Q: What does ωB97M-V//ωB97X-D3(BJ) give for the gas-phase dissociative electron attachment e⁻ + Nb(O)H → NbH⁻ + O (remark: not checked against measurements; a ground state's spin is unsure)?
A: The thermochemical threshold energy at 0 K is 6.77 eV.

Task: estimate the B2GP-PLYP-D3(BJ)//ωB97X-D3(BJ) result for IrF$_{2}$⁻ formation by electron attachment to gas-phase IrOF$_{2}$ with loss of a neutral oxygen atom (remark: not checked against measurements).
Answer: thermochemical threshold energy at 0 K 1.70 eV

Task: estimate the ωB97M-V//ωB97X-D3(BJ) result for the EI fragmentation BH(OH)$_{2}$ + e⁻ → [OH]⁺ + BH(OH) + 2e⁻ (gas phase) (remark: not checked against measurements).
Answer: thermochemical threshold energy at 0 K 19.38 eV

Q: What does B2GP-PLYP-D3(BJ)//ωB97X-D3(BJ) give for the gas-phase dissociative electron attachment e⁻ + AsH2Et → AsHEt + H⁻ (remark: not checked against measurements)?
A: The thermochemical threshold energy at 0 K is 2.51 eV.